{"compound": "Ta(110) in contact with YOF(0001) (rhombohedral oxyfluoride type)", "method": "r2SCAN+rVV10", "interfacial separation [angstrom]": 2.32}
{"compound": "CaF2(110) on a rhombohedral BaTiO3(11-20) substrate", "method": "r2SCAN+rVV10", "work of interfacial separation [J/m^2]": 1.04, "smallest cross-interface atomic separation [angstrom]": 2.23, "interface dipole [eV]": -1.00}
{"compound": "LuS(100) on a BaSnO3(100) substrate", "method": "r2SCAN+rVV10", "smallest cross-interface atomic separation [angstrom]": 2.02, "interface dipole [eV]": -0.681}
{"compound": "hexagonal NbN(10-10)/LiH(100) contact", "method": "r2SCAN+rVV10 with HSE06 band edges", "remark": "this method failed a lab check: a barrier's change between two metals on one substrate", "n-type Schottky barrier [eV]": 2.97, "p-type Schottky barrier [eV]": 0.997}
{"compound": "Au(111) on a HgF2(111) substrate", "method": "r2SCAN+rVV10", "remark": "this method failed a lab check: work of separation", "work of interfacial separation [J/m^2]": 0.957}
{"compound": "P4/nmm LaOCl(001) on Fm-3m SrS(100), fit 2", "method": "r2SCAN+rVV10 with HSE06 band edges", "valence band discontinuity ΔEv (positive if higher in LaOCl) [eV]": -2.79, "conduction band discontinuity ΔEc (positive if higher in LaOCl) [eV]": -0.603}
{"compound": "hexagonal BN(0001) on a PdP2O6(010) substrate, fit 2", "method": "r2SCAN+rVV10", "smallest cross-interface atomic separation [angstrom]": 2.73}
{"compound": "MnO2(110) on an AgCoO2(10-10) substrate", "method": "r2SCAN+rVV10", "work of interfacial separation [J/m^2]": 0.849, "smallest cross-interface atomic separation [angstrom]": 2.43, "interface dipole [eV]": 2.04}
{"compound": "Li3Zn2Be8B3O16", "space_group": "Pc, #7", "method": "DFT-r2SCAN", "V/N [Å³/atom]": 7.5}
{"compound": "Ba3Ir on amorphous Al2O3", "method": "DFT-r2SCAN", "remark": "a learned potential made the glass", "Φm,vac (separated metal slab) [eV]": 2.29}
{"compound": "ScTi14Re5OsB18", "space_group": "Amm2, #38", "method": "DFT-PBEsol", "V/N [Å³/atom]": 10.4}
{"compound": "VN(100)–ML SnO interface", "method": "r2SCAN+rVV10 with HSE06 band edges", "remark": "this method failed a lab check: a barrier's change between two contacts, against spectra", "n-type Schottky barrier [eV]": 1.42, "p-type Schottky barrier [eV]": 2.57}
{"compound": "Zr(10-10) on a PtSi(101) substrate", "method": "r2SCAN+rVV10", "work of interfacial separation [J/m^2]": 4.23, "smallest cross-interface atomic separation [angstrom]": 2.63, "V_CPD [eV]": -1.31}
{"compound": "film of BaF2(110) on RbPrSe2(10-14), fit 2", "method": "r2SCAN+rVV10 with HSE06 band edges", "remark": "4f levels left out", "valence band discontinuity ΔEv (positive if higher in BaF2) [eV]": -4.98, "conduction band discontinuity ΔEc (positive if higher in BaF2) [eV]": 1.34}
{"compound": "Ga0.125In0.875As/Al0.4375Ga0.5625As0.4375Sb0.5625 heterojunction, (001) orientation, at the in-plane lattice constant of In0.375Al0.625As", "method": "HSE06 with spin–orbit coupling", "conduction band discontinuity ΔEc (positive if higher in Al0.4375Ga0.5625As0.4375Sb0.5625) [eV]": 1.11, "valence band discontinuity ΔEv (positive if higher in Ga0.125In0.875As) [eV]": -0.177, "calculated band gap Eg of Ga0.125In0.875As [eV]": 0.376, "calculated band gap Eg of Al0.4375Ga0.5625As0.4375Sb0.5625 [eV]": 1.31}
{"compound": "VTc(110) on a SnF4(001) substrate, fit 2", "method": "r2SCAN+rVV10", "smallest cross-interface atomic separation [angstrom]": 2.02, "interface dipole [eV]": -2.56}
{"compound": "film of Ge(110) on Ga2Se3(010)", "method": "r2SCAN+rVV10 with HSE06 band edges", "valence band discontinuity ΔEv (positive if higher in Ge) [eV]": 1.72, "conduction band discontinuity ΔEc (positive if higher in Ge) [eV]": 0.335}
{"compound": "Y on InGaAs2(001)", "method": "r2SCAN with HSE06 band edges", "remark": "this method failed a lab check: a barrier's change between two contacts on one III–V crystal; this method failed a lab check: a barrier's change between two nitrides or other such compounds on Si or Ge", "n-type Schottky barrier [eV]": -0.351, "p-type Schottky barrier [eV]": 0.870}
{"compound": "film of hexagonal GaN(10-10) on rhombohedral Al2O3(01-12)", "method": "r2SCAN+rVV10 with HSE06 band edges", "valence band discontinuity ΔEv (positive if higher in GaN) [eV]": 2.00, "conduction band discontinuity ΔEc (positive if higher in GaN) [eV]": -2.99, "measured": "the interface of GaN with Al2O3: valence band offset 1.8 eV (in size, film, plasma-enhanced ALD Al2O3, XPS and UPS), conduction band offset 2 eV (Al2O3's edge is the higher, ALD Al2O3, XPS)"}
{"compound": "Tm(0001) on a CsF(100) substrate", "method": "r2SCAN+rVV10", "remark": "this method failed a lab check: work of separation", "work of interfacial separation [J/m^2]": 0.710}
{"compound": "film of KMgF3(100) on cubic PbTiO3(100)", "method": "r2SCAN+rVV10 with HSE06 band edges", "valence band discontinuity ΔEv (positive if higher in KMgF3) [eV]": -3.78, "conduction band discontinuity ΔEc (positive if higher in KMgF3) [eV]": 3.31}
{"compound": "Ir(111) on a CoAl(111) substrate, fit 4", "method": "r2SCAN+rVV10", "work of interfacial separation [J/m^2]": 5.00, "smallest cross-interface atomic separation [angstrom]": 2.39, "V_CPD [eV]": 1.14}
{"compound": "Fd-3m C(111) on Cmc21 Ag5SbS4(010)", "method": "r2SCAN+rVV10 with HSE06 band edges", "conduction band discontinuity ΔEc (positive if higher in C) [eV]": 2.44}
{"compound": "Fm-3m KF(100) on Fm-3m SrO(100)", "method": "r2SCAN+rVV10", "work of interfacial separation [J/m^2]": 0.884, "smallest cross-interface atomic separation [angstrom]": 2.60, "interface dipole [eV]": -1.10}